| Compound | Case | Theory | Remark | Transition-state destabilisation relative to the clean surface, both energies referenced to the gas (positive = less stable) [eV] |
|---|---|---|---|---|
| CH₃CH₂I* → CH₃CHI* + H* on Ru(0001) precovered with 5.9 CH₃/nm² | surface cell area 1.02 nm² | rev-vdW-DF2 | this method missed its lab check on clean surfaces' barriers; the barrier may be too high, as the path starts above the reactants' lowest state; the clean surface's value is doubtful | 1.36 |